Re on the Al site (Re$_{Al}$) in luzonite Ga$_{0.75}$Al$_{0.25}$As (space group P-43m) (chemically ordered alloy) was studied in DFT-r2SCAN, where its distance from the Re atom to its nearest neighbour, As (charge +2) equals 2.41 Å, its displacement of the Re atom from the lattice site (charge +2) equals 0.02 Å, its distance from the Re atom to its nearest neighbour, As (charge +1) equals 2.41 Å, its displacement of the Re atom from the lattice site (charge +1) equals 0.01 Å, its distance from the Re atom to its nearest neighbour, As (charge 0) equals 2.41 Å and its displacement of the Re atom from the lattice site (charge 0) equals 0.00 Å.